At the PBEsol level, cubic LiTiPt₂(111) surface (space group Fm-3m, cubic) shows a work function of 3.87 eV.